Simulation summary

[HSE06] beta-Si3N4, iron interstitial defect, charge -2, spin 1, about Cs symmetry, nucleus: N with 3 Si at 1.75 to 1.79 Å, 2.45 Å from the atom with the most spin: principal ¹⁴N hyperfine value (smallest in size) = 1.46 MHz, principal ¹⁴N hyperfine value (middle in size) = 1.49 MHz, principal ¹⁴N hyperfine value (largest in size) = 3.20 MHz, core-polarization part of the isotropic ¹⁴N hyperfine coupling = -0.12 MHz
[HSE06] wurtzite AlN, aluminum-site vacancy, charge 0, spin 3/2, about C3v symmetry, nucleus: N with 4 Al at 1.88 to 1.91 Å, 5.04 Å from the atom with the most spin, mean of 3 alike: principal ¹⁴N hyperfine value (smallest in size) = 0.22 MHz, principal ¹⁴N hyperfine value (middle in size) = 0.23 MHz, principal ¹⁴N hyperfine value (largest in size) = 1.73 MHz, core-polarization part of the isotropic ¹⁴N hyperfine coupling = -0.45 MHz
[HSE06] wurtzite GaN [P63mc], boron at the gallium position next to a gallium-site vacancy, charge -1, spin 1, about C1 symmetry, nucleus: N with 3 Ga at 1.92 to 1.93 Å, 3.63 Å from the atom with the most spin: principal ¹⁴N hyperfine value (smallest in size) = -0.43 MHz, principal ¹⁴N hyperfine value (middle in size) = -0.59 MHz, principal ¹⁴N hyperfine value (largest in size) = 56.9 MHz, core-polarization part of the isotropic ¹⁴N hyperfine coupling = -19.5 MHz
[HSE06] h-BN, boron-site vacancy next to a hydrogen interstitial defect, at the measured lattice, charge 0, spin 1, about C2v symmetry, nucleus: N with 1 H at 1.02 Å and 2 B at 1.42 Å, 2.76 Å from the atom with the most spin: principal ¹⁴N hyperfine value (smallest in size) = 4.37 MHz, principal ¹⁴N hyperfine value (middle in size) = 4.57 MHz, principal ¹⁴N hyperfine value (largest in size) = 11.0 MHz, core-polarization part of the isotropic ¹⁴N hyperfine coupling = -2.06 MHz
[HSE06] Si2N2O [Cmc21], silicon-site vacancy, charge -1, spin 1/2, about C1 symmetry, nucleus: N with 2 Si at 1.71 Å, with the most spin (remark: this charge is never the stable one): principal ¹⁴N hyperfine value (smallest in size) = -12.0 MHz, principal ¹⁴N hyperfine value (middle in size) = -12.7 MHz, principal ¹⁴N hyperfine value (largest in size) = 105 MHz, core-polarization part of the isotropic ¹⁴N hyperfine coupling = -38.6 MHz
[HSE06] diamond cubic Si, substitutional tin dopant next to a nitrogen interstitial defect, charge 0, spin 1/2, about Cs symmetry, nucleus: N with 3 Si at 1.73 to 1.76 Å, part of the defect, 1.73 Å from the atom with the most spin (remark: sensitive to the k-mesh): principal ¹⁴N hyperfine value (smallest in size) = 0.22 MHz, principal ¹⁴N hyperfine value (middle in size) = 0.37 MHz, principal ¹⁴N hyperfine value (largest in size) = 2.18 MHz, core-polarization part of the isotropic ¹⁴N hyperfine coupling = -0.29 MHz
[HSE06] m-HfO2, nitrogen interstitial defect next to a nitrogen interstitial defect, charge +1, spin 1/2, about C1 symmetry, nucleus: N with 1 N at 1.31 Å, 1 O at 1.38 Å and 3 Hf at 2.12 to 2.87 Å, part of the defect and with the most spin (remark: this charge is never the stable one): principal ¹⁴N hyperfine value (smallest in size) = 41.2 MHz, principal ¹⁴N hyperfine value (middle in size) = 42.7 MHz, principal ¹⁴N hyperfine value (largest in size) = 111 MHz, core-polarization part of the isotropic ¹⁴N hyperfine coupling = -21.0 MHz
[HSE06] alpha-quartz SiO2 [P3221], Al on Si's site next to N on O's site, charge 0, spin 1, about C1 symmetry, nucleus: N with 1 Si at 1.77 Å and 1 Al at 1.93 Å, part of the defect and with the most spin: principal ¹⁴N hyperfine value (smallest in size) = -21.8 MHz, principal ¹⁴N hyperfine value (middle in size) = 43.8 MHz, principal ¹⁴N hyperfine value (largest in size) = 44.7 MHz, core-polarization part of the isotropic ¹⁴N hyperfine coupling = -43.2 MHz
[HSE06] InGaZnO4 [P2/m], N on O's site next to Si on Ga's site, Ga and Zn ordered in rows, charge +1, spin 1/2, on the O site with 2 Ga and 2 Zn at a mean 2.03 Å, about C1 symmetry, nucleus: N with 1 Si at 1.76 Å, 1 Ga at 1.99 Å and 1 Zn at 2.04 Å, part of the defect and with the most spin: principal ¹⁴N hyperfine value (smallest in size) = -5.45 MHz, principal ¹⁴N hyperfine value (middle in size) = -6.26 MHz, principal ¹⁴N hyperfine value (largest in size) = 112 MHz, core-polarization part of the isotropic ¹⁴N hyperfine coupling = -39.7 MHz
[HSE06] rutile GeO2, nitrogen at the oxygen position next to an oxygen-site vacancy, charge +2, spin 1/2, about C2v symmetry, nucleus: N with 3 Ge at 1.86 to 2.11 Å, part of the defect and with the most spin: principal ¹⁴N hyperfine value (smallest in size) = -5.82 MHz, principal ¹⁴N hyperfine value (middle in size) = -6.69 MHz, principal ¹⁴N hyperfine value (largest in size) = 123 MHz, core-polarization part of the isotropic ¹⁴N hyperfine coupling = -44.7 MHz
[HSE06] diamond-cubic Ge [Fd-3m], substitutional nitrogen dopant, at the measured lattice, charge 0, spin 1/2, about C3v symmetry, nucleus: N with 4 Ge at 2.10 to 2.13 Å, part of the defect, 2.12 Å from the atom with the most spin (remark: probably depends on the cell's size; sensitive to the k-mesh): principal ¹⁴N hyperfine value (smallest in size) = 193 MHz, principal ¹⁴N hyperfine value (middle in size) = 193 MHz, principal ¹⁴N hyperfine value (largest in size) = 195 MHz, core-polarization part of the isotropic ¹⁴N hyperfine coupling = 5.72 MHz